Calculated properties

aqueous SiH(SiH3)2-H + H2O reaction (Si-H cleavage, Si cluster model), extra explicit H2O: 4, medium: pure water, mechanism: associative | r2SCAN-D4/SMD//B3LYP-D4 (remark: this method missed its lab check; in ωB97M-V/SMD it lies below a neighboring minimum, so is no barrier from that side) | ΔG‡(TS1) relative to separated reactants (Si–O formation + 2 H transfers, 25 °C): 100.3 kJ mol⁻¹